Calculated properties

compound  symmetry  method  result
B₆Cr₂Sm  Immm  r2SCAN meta-GGA  Sm 5d contribution to N(E<sub>F</sub>) in states per eV per Sm atom 0.24; Cr 3d contribution to N(E<sub>F</sub>) in states per eV per Cr atom 1.03; B 2p contribution to N(E<sub>F</sub>) in states per eV per B atom 0.093
Ho5Ni2Sb  I4/mcm  r2SCAN meta-GGA  imaginary part of the interband dielectric function at 3 eV 11; imaginary part of the interband dielectric function at 5 eV 7.2